amorphous indium zinc oxide with an atomic In:Zn ratio of 1:5, Zn atom (bonded to 4 O; 2.05 Å from the defect) at an O vacancy (charge +2; the missing O was bonded to 4 Zn; nearest metals Zn at 2.0 Å, Zn at 2.1 Å, Zn at 2.3 Å, Zn at 2.5 Å and Zn at 3.3 Å)
functional: r2SCAN
remark: not checked against measurements; a learned potential made the glass; includes a lasting rearrangement of the glass; without the cell's charged background, about 0.2 eV higher per unit of positive charge; with the core hole its sign may differ
initial-state Zn 1s core-level binding energy shift relative to the Zn average in the defect-free film: 0.42 eV
initial-state contribution to the Zn 1s binding energy shift, referenced to the same atom with no defect present: 0.16 eV

amorphous In-Zn oxide (In:Zn = 1:2), Zn atom (neighbours O at 1.95, 2.01, 2.18 and 2.44 Å; H at 1.63 Å; nearest metal Zn at 2.65 Å; 1.63 Å from the defect) at interstitial H (charge -1; as H on metal; nearest metals Zn at 1.6 Å, Zn at 1.7 Å, In at 2.8 Å, Zn at 2.8 Å and Zn at 3.3 Å)
functional: r2SCAN
remark: not checked against measurements; a learned potential made the glass; usually not the lowest form at this charge; without the cell's charged background, about 0.2 eV higher per unit of positive charge; with the core hole its sign may differ
initial-state Zn 1s core-level binding energy shift relative to the Zn average in the defect-free film: 0.74 eV
initial-state contribution to the Zn 1s binding energy shift, referenced to the same atom with no defect present: 0.20 eV

amorphous gallium zinc oxide with an atomic Ga:Zn ratio of 1:1, Zn atom (bonded to 3 O; to 4 O without the defect; 2.49 Å from the defect) at interstitial H (charge -1; as a hydroxyl; nearest metals Zn at 2.3 Å, Zn at 2.5 Å, Zn at 2.6 Å, Zn at 2.6 Å and Ga at 2.8 Å)
functional: r2SCAN
remark: not checked against measurements; a learned potential made the glass; metals trap two of the electrons; without the cell's charged background, about 0.2 eV higher per unit of positive charge; with the core hole its sign may differ
initial-state Zn 1s core-level binding energy shift relative to the Zn average in the defect-free film: 0.71 eV
initial-state contribution to the Zn 1s binding energy shift, referenced to the same atom with no defect present: 0.49 eV

a-InGaZnO (In:Ga:Zn = 1:2:1), Zn atom (bonded to 3 O; to 4 O without the defect; 2.33 Å from the defect) at an O vacancy (charge +2; the missing O was bonded to 2 Ga and 1 Zn; nearest metals Ga at 1.9 Å, Zn at 2.3 Å, Ga at 2.6 Å, Zn at 3.2 Å and Zn at 3.2 Å)
functional: r2SCAN
remark: not checked against measurements; a learned potential made the glass; without the cell's charged background, about 0.2 eV higher per unit of positive charge; with the core hole its sign may differ
initial-state Zn 1s core-level binding energy shift relative to the Zn average in the defect-free film: 0.67 eV
initial-state contribution to the Zn 1s binding energy shift, referenced to the same atom with no defect present: 0.66 eV